With DFT-r2SCAN, we obtain for an O atom (bonded to 3 Ga and 1 Zn; 2.81 Å from the defect) at an O vacancy holding one H (charge +1; as H on metal; the missing O was bonded to 2 Ga and 1 Zn; nearest metals Ga at 1.8 Å, Zn at 1.9 Å, Zn at 2.5 Å, Ga at 3.2 Å and Zn at 3.6 Å) in amorphous gallium zinc oxide with an atomic Ga:Zn ratio of 1:2 (remark: not checked against measurements; a learned potential made the glass; includes a lasting rearrangement of the glass; without the cell's charged background, about 0.2 eV higher per unit of positive charge; with the core hole its sign may differ) a ΔEB(O 1s, initial state) with respect to the pristine-film O average of 0.86 eV and an initial-state contribution to the O 1s binding energy shift, referenced to the same atom with no defect present of 0.21 eV. Calculations on an In atom (bonded to 5 O at 2.06 to 2.21 Å) in amorphous In-Ga-Zn oxide (In:Ga:Zn = 1:3:6) (defect-free, quenched sample 3) with r2SCAN with semicore states (remark: such values missed their lab check, which had only other elements; a learned potential made the glass) yield a ¹¹⁵In quadrupolar coupling constant C_Q of 282 MHz. Calculations on the reaction O-H* + Ru(EtCp)2 → O-Ru(EtCp)* + EtCpH (Ru(EtCp)2 = bis(ethylcyclopentadienyl)ruthenium) on OH- and NH-terminated β-Si3N4(0001) (6.0 OH/nm², 6.0 NH/nm²) (at a gas pressure of 10 Pa, in a 1.50 nm² simulation cell) with transition-state theory on ωB97M-V//r2SCAN+rVV10 (remark: r2SCAN+rVV10 missed its lab check on sticking probabilities; the slab has a lower form) yield a log10(r_net / s⁻¹) per site at 150 °C, competing reactions neglected of -19.5, a log10(r_net / s⁻¹) per site at 250 °C, competing reactions neglected of -14.8, a log10(r_net / s⁻¹) per site at 350 °C, competing reactions neglected of -11.6 and a log10(r_net / s⁻¹) per site at 450 °C, competing reactions neglected of -9.6. Calculations on Mo on Ga's site in zinc-blende GaAs in F-43m (charge +1, 2 unpaired electrons, no free-carrier scattering) with HSE06 (partly with r2SCAN force constants) + T-matrix and Boltzmann transport (remark: the same calculation in r2SCAN missed its lab check on dopants that give free carriers; the defect's scattering is probably a little low; leaves out scattering by the defect's spin or reorientation; from a small supercell, whose images affect the defect strongly) yield a lattice thermal conductivity at 300 K for a defect concentration of 1 × 10¹⁷ cm⁻³ of 46.2 W/m-K, a phonon thermal conductivity at 300 K and a defect density of 1 × 10¹⁸ cm⁻³ of 46.0 W/m-K, a kL (300 K, defect conc. 1e19 cm⁻³) of 44.0 W/m-K, a κ_latt(300 K) at a defect concentration of 1×10²⁰ cm⁻³ of 33.3 W/m-K and a κ_lat(300 K) at a defect concentration of 1×10²¹ cm⁻³ of 15.5 W/m-K.